Simulation summary

When LaPtBi (space group P63mc) is calculated with r2SCAN+rVV10, the absorptive part of the interband relative permittivity at 3 eV is 14 and the absorptive part of the interband relative permittivity at 5 eV is 12.
We ran DFT (r2SCAN) on Ga₃Zn₄Ca₂Si (space group P4̄m2) and found that its absorptive part of the interband relative permittivity at 0.5 eV is 43, its absorptive part of the interband relative permittivity at 0.75 eV is 28, its absorptive part of the interband relative permittivity at 1 eV is 21, its absorptive part of the interband relative permittivity at 1.25 eV is 14, its absorptive part of the interband relative permittivity at 1.5 eV is 12 and its absorptive part of the interband relative permittivity at 2 eV is 20.
We ran DFT (r2SCAN) on Ga₅CoTi (space group P4/mmm) and found that its absorptive part of the interband relative permittivity at 3 eV is 21 and its absorptive part of the interband relative permittivity at 5 eV is 15.
When MgNiIn (space group Pnma) is calculated with DFT (r2SCAN), the absorptive part of the interband relative permittivity at 3 eV is 11 and the absorptive part of the interband relative permittivity at 5 eV is 4.7.
We ran r2SCAN+rVV10 on AgBaTe₂Se₄ (space group I4̄2m) and found that its absorptive part of the interband relative permittivity at 3 eV is 4.2 and its absorptive part of the interband relative permittivity at 5 eV is 5.9.
When Sn₃Ga₄InBa₂ (space group P4̄m2) is calculated with DFT (r2SCAN), the absorptive part of the interband relative permittivity at 3 eV is 17 and the absorptive part of the interband relative permittivity at 5 eV is 4.9.
When Nb₄C₃S (space group P6₃/mmc) is calculated with DFT (r2SCAN), the absorptive part of the interband relative permittivity at 3 eV is 11 and the absorptive part of the interband relative permittivity at 5 eV is 10.
When antiperovskite CuCo₃N is calculated with DFT (r2SCAN), the absorptive part of the interband relative permittivity at 3 eV is 10 and the absorptive part of the interband relative permittivity at 5 eV is 11.